| Compound | Space group | System | Functional | Remark | Result |
|---|---|---|---|---|---|
| aqueous [Fe(C3H2O4)(OH)(H2O)3] complex | - | octahedral, sextet, ligand bound by 2 carboxyl O; ligand, in any protonation state: malonate | ωB97M-V/SMD//B3LYP-D4 with no outer waters | - | q_IAO(Fe) 1.89 e; intrinsic atomic orbital charge on the malonate ligand -1.57 e; IAO charge on the hydroxide ligand -0.62 e; IAO group charge averaged over the water ligands 0.10 e; IAO partial charge of the most positively charged hydrogen atom 0.440 e; unpaired spin population on the Fe atom 4.29 |
| HCl on amorphous SiO2 (4.1 F per nm²) | - | coverage 0.69 per nm², intact | r2SCAN+rVV10 | not checked against measurements; one small patch, and a learned potential made the glass; the surface is metastable, as it has a lower form | binding energy to the surface (negative if bound) -0.28 eV |
| gas-phase bond fission N2H4 → 2 NH2 | - | parent molecule: hydrazine | PBE0-D3(BJ)//ωB97X-D3(BJ) | not checked against measurements | energy required to break the bond at T = 0 K 2.71 eV |
| gaseous ZrH(NHMe)3⁻ | - | doublet, anion of: hydridotris(methylamido)zirconium | ωB97X-D3(BJ) | the ion is at best metastable | center-to-ligand Zr-H separation 1.970 angstrom; shortest centre–ligand Zr–N bond distance 2.101 angstrom; center-to-ligand d_max(Zr–N) 2.110 angstrom; θ_min(H–Zr–N) 94 deg; θ_max(H–Zr–N) 127 deg; smallest N–Zr–N valence angle 99 deg |
| amorphous multicomponent oxide with In, Ga and Zn cations in a mole ratio of 5:1:3 | - | O atom (neighbours Zn at 2.01 Å (which has 4 O), In at 2.11 Å (5 O), In at 2.17 Å (7 O), In at 2.30 Å (6 O); 2.51 Å from the defect) at an O vacancy (charge +2; the missing O was bonded to 2 In and 1 Zn; nearest metals Zn at 2.0 Å, In at 2.4 Å, In at 2.5 Å, In at 3.4 Å and In at 3.5 Å), 1 eV broadening, energy scale calibrated to ZnO's measured peak | LAK with a full core hole on r2SCAN geometries | such values missed their lab check; a learned potential made the glass | photon energy at which the O K-edge absorption cross section first reaches 0.25 Mb 531.49 eV; spectral centroid E_c of the oxygen K-edge absorption in the range 528 to 548 eV 538.11 eV; oxygen K-edge absorption peak energy (1st of 3 peaks) 534.0 eV; O K-edge XAS peak position (peak 2 of 3) 539.4 eV; O K-edge XAS peak energy E_peak (3rd of 3) 545.2 eV |
| hexagonal indium(III) nitride | - | P incorporated on the N sublattice (PN) | DD-RSH-CAM | a further charge may be stable; this method missed its lab check | single stable charge state of the dopant 0.00 e |
| reduced-density amorphous InGaZnO4 (ρ = 5.24 g cm⁻³) | - | Zn atom (neighbours O at 1.89, 1.93, 2.16 and 2.24 Å; nearest metal Ga at 2.70 Å; 2.95 Å from the defect) at an O vacancy (charge +2; the missing O was bonded to 1 In, 1 Ga and 1 Zn; nearest metals In at 2.5 Å, Zn at 2.7 Å, Ga at 2.8 Å, Zn at 3.0 Å and In at 3.1 Å) | HSE06 on r2SCAN geometries | such values missed their lab check; a learned potential made the glass | ⁶⁷Zn quadrupole coupling C_Q (eQV_zz/h) -36.5 MHz; quadrupolar asymmetry parameter η_Q 0.73 |
| gas-phase dissociative ionization e⁻ + Ta(NEt)H3 → TaH3⁺ + NEt + 2 e⁻ | - | - | PBE0-D3(BJ)//ωB97X-D3(BJ) | not checked against measurements | E_th (thermochemical, 0 K) 14.20 eV |
| perovskite SrTiO3 with 5 Zr for Ti in 8 formula units | - | one quasi-random cell, stress-free | DFT-LDA | not checked against measurements | ΔE_f w.r.t. 0.375 SrTiO3 + 0.625 SrZrO3 (both perovskite) 78.1 meV per formula unit |
| Ruddlesden-Popper-type Sr5Ti4O13 | - | (001) film at -0.5% biaxial strain, space group Ccce, the ideal Ruddlesden-Popper cell's axes a ≤ b, single domain at 0 K and fixed strain | DFT-LDA | the same calculation in r2SCAN+rVV10 missed its lab check | smallest eigenvalue of the static dielectric tensor 47.5; intermediate principal static dielectric constant 158; ε_static (largest eigenvalue) 168 |
| reaction Ti(cyclo[CCHCHCHCH])Cl3* → TiCl3* + cyclo[CCHCHCHCH]* on Al-terminated γ-TiAl(110) | - | - | rev-vdW-DF2 | - | Ti–C distance in the transition state, breaking bond 3.36 angstrom; abs(ν_imag) at the TS, rigid slab 12 cm⁻¹; net Bader charge of the adsorbate at the transition state -2.47 e; E_ZPE(TS) − E_ZPE(IS) -0.03 eV |
| clean a-HfO2 | - | etch step *HfF + HF(g) → *HfF-F + H (on 1 O) (HF splitting its H-F bond; once the site has reacted with 1 HF), 1.19 nm² cell | r2SCAN+rVV10 | one patch of a glass that a learned potential made | difference in zero-point energy between the transition state and the adsorbed state (TS minus adsorbed) -0.08 eV; zero-point contribution to the energy of the transition state above the separated reactants 0.00 eV; zero-point correction to the adsorption energy before reaction 0.08 eV; zero-point energy correction to the reaction energy, from separated reactants to product 0.12 eV |
| ZrO2 (polar orthorhombic, No. 29) doped with Y and V on 9.38% and 9.38% of the cation sites respectively | - | stress-free, one quasi-random Zr26Y3V3O64 cell, single domain, axis 1 the long one and 3 along the polarization as counted from fluorite | DFT-LDA | not checked against measurements | elastic modulus C11 321 GPa; elastic modulus C22 357 GPa; elastic modulus C33 366 GPa; elastic modulus C23 137 GPa; elastic modulus C13 113 GPa; elastic modulus C12 131 GPa |
| gas-phase reaction Si(CH3)3(OC(CF3)(CHC(CF3)(O))) → Hhfac + Si(CH2)(CH3)2 | - | Hhfac: hexafluoroacetylacetone (enol) | transition-state theory on ωB97M-V with Lindemann falloff | this method missed its lab check on main-group rates; the saddle lies below the separated products | log10 of the first-order rate constant in s⁻¹ at 300 °C under 100 Pa of N2 -13.7 |
| gas-phase dissociative electron attachment e⁻ + H2 → H⁻ + H | - | parent molecule: hydrogen | CCSD(T)//ωB97X-D3(BJ) | not checked against measurements | E_th (thermochemical, 0 K) 3.71 eV |
| gaseous La(SMe)3⁻ | - | doublet, anion of: tris(methanethiolato)lanthanum | ωB97X-D3(BJ) | - | center-to-ligand La-S separation 2.731 angstrom; smallest S–La–S valence angle 114 deg; largest sulfur–lanthanum–sulfur bond angle 115 deg |
| clean GaN (11-20) | - | reaction Si (adatom) + Ga (top layer) → Si (top layer) + Ga (adatom) (incorporation of an adatom), 1.14 nm² cell | rev-vdW-DF2//r2SCAN+rVV10 | not checked against measurements | incorporation energy (negative if favorable) -2.10 eV |
| a-HfF4 | - | reaction Hf(acac)3* + F* + Hacac(g) → Hf(acac)4* + HF(g) at a top Hf atom (originally bonded to 6 F), 1.39 nm² cell | r2SCAN+rVV10 | not checked against measurements; a state may be metastable; crowded by its periodic images; includes a rearrangement of the surface; one site of one small amorphous model | reaction energy of the ligand uptake step 0.77 eV |
| single Ru adatom at an A step (with a square microfacet) of Ag(111) | - | - | transition-state theory on r2SCAN+rVV10 | this method missed its lab check on barriers; the adatom is metastable, as it's lower once it enters or rearranges the surface; the prefactor is assumed, and may be tenfold off; only a scale, as the barrier is under 3 kT | interlayer mass-transport rate per path, exchange mechanism, downward, at 250 °C 5.3e+10 s⁻¹; interlayer mass-transport rate per path, exchange mechanism, downward, at 400 °C 1e+11 s⁻¹ |
| reaction RuO4* → RuO3* + O* on Al-terminated RuAl(100) precovered with 4.7 C2H5 per nm² | - | 1.07 nm² cell | optB88-vdW//rev-vdW-DF2 | the same calculation in rev-vdW-DF2 missed its lab check on clean surfaces' barriers; the layer rearranges into a higher form than its reference, and a lower one may exist; only an estimate, as no saddle converged | transition-state energy relative to the adsorbed reactant 0.18 eV; energy of the activated complex relative to the reactant in the gas phase -6.30 eV; ΔΔE_TS (covered − clean, each vs. gas phase) 1.28 eV |
| a-Ga2O3 | - | Ga atom (bonded to 5 O at 1.85 to 2.02 Å), defect-free, quenched sample 1 | LAK on r2SCAN geometries | such values missed their lab check; a learned potential made the glass | ⁷¹Ga C_Q -24.6 MHz |
| a-In-Zn-O (cation ratio In:Zn = 1:1) | - | O atom (bonded to 3 In; to 4 In without the defect; 2.74 Å from the defect) at an O vacancy holding two H (charge 0; as two H on metals; the missing O was bonded to 4 In; nearest metals In at 2.1 Å, In at 2.1 Å, In at 2.3 Å, In at 2.5 Å and In at 3.5 Å) | LAK on r2SCAN geometries | such values missed their lab check; a learned potential made the glass; includes a lasting rearrangement of the glass | ¹⁷O quadrupolar coupling constant C_Q 4.53 MHz |
| MgO in the rock-salt structure with Be occupying 2 of the 16 Mg sites in the cell | - | one quasi-random cell, (001) film clamped to the lattice of VN, space group P1, pseudocubic axes a ≤ b, single domain at 0 K and fixed strain | GGA-PBEsol | not checked against measurements; r2SCAN+rVV10 misses the rise in permittivity seen in real (Be,Mg)O films | through-thickness large-signal dielectric constant κ for a ±1 MV/cm field swing 13.2; field-induced polarization perpendicular to the film at 1 MV/cm, for the stiffer field polarity 1.07 μC/cm²; energy stored per unit volume at a through-thickness field of 1 MV/cm of the stiffer polarity 0.54 J/cm³ |
| silicon (Si) | Fd-3m, cubic | Si recoil, bonded to 4 Si, 144-atom cell at 0 K, kicked along [-1 -0.52 -0.09], 43° from pointing at a bonded neighbour, on a line that passes 1.2 Å from the Si atom 3.7 Å ahead | r2SCAN molecular dynamics | - | maximum kinetic energy of any atom other than the PKA at a recoil energy of 20.6 eV 5.3 eV; maximum kinetic energy of any atom other than the PKA at a recoil energy of 24.8 eV 8.4 eV; maximum kinetic energy of any atom other than the PKA at a recoil energy of 29.7 eV 12.3 eV; maximum kinetic energy of any atom other than the PKA at a recoil energy of 32.6 eV 14.7 eV; maximum kinetic energy of any atom other than the PKA at a recoil energy of 35.7 eV 17.3 eV |